Computed values

Q: What does PBEsol give for neutral Vac<sub>In</sub> (site 1 of 2) in In<sub>3</sub>GaN<sub>4</sub> (P-4m2, tetragonal) (32-atom cell, chemical potentials of the pure elements)?
A: The formation enthalpy is 6.29 eV.

Task: estimate the r2SCAN result for neutral Nb<sub>Ga</sub> in Nb<sub>6</sub>PdGa (Pm-3, cubic) (32-atom cell, chemical potentials of the pure elements).
Answer: formation enthalpy 0.52 eV